According to OFR2, Tl2In3Br3I2 in C2/m (remark: doubtful: it includes the strain energy of another functional's geometry) has a Tl₅Br₃I₂–In₅Br₃I₂ mixing energy (C2/m endmembers as reference) of 0.707 meV/atom.
According to hybrid DFT (HSE06), TlIn₄Br₃I₂ in C2/m, No. 12 (remark: doubtful: it includes the strain energy of another functional's geometry) has a Tl₅Br₃I₂–In₅Br₃I₂ mixing energy (C2/m endmembers as reference) of 0.398 meV/atom.